We ran r2SCAN+rVV10 on the etch step (*NH)(*O)2SiF + HF(g) + H2O(g) → (*NH)(*O)SiF2 + *OH + H2O(g) (HF breaking the Si-O back bond, with H2O as the proton's relay; NH in place of one of the site's O neighbours) on (101)-oriented α-cristobalite SiO2 with 4.9 single surface silanol groups per square nanometer (1.63 nm² cell) and found that its ZPE(TS) − ZPE(adsorbed reactant) is 0.04 eV, its ZPE correction to the transition-state energy relative to the separated reactants is 0.23 eV, its zero-point contribution to the pre-reaction co-adsorption energy of the two molecules is 0.19 eV and its ΔZPE of reaction (isolated reactants to isolated products) is 0.09 eV.